{"compound": "NaBi(SO4)2", "space_group": "P21/m", "method": "r2SCAN", "atomic volume [Å³ per atom]": 13.2}